At the BEEF-vdW (VASP, free layers: 2, layers: 4) level, O-covered V(110) under a strain of -4.8% shows an adsorption energy of atomic oxygen at 1/4 monolayer coverage of -4.69 eV, a ΔE_ads(O, 1/4 → 1/2 ML) of -3.75 eV and an adsorption energy of oxygen on increasing the coverage from 1/2 to 1 ML of -2.67 eV. According to LDA (SIESTA, on a learned potential's structure, single-ζ), a (10-14) grain boundary in Ru with C in hole 1 has a RA product of 0.6368 fΩ m².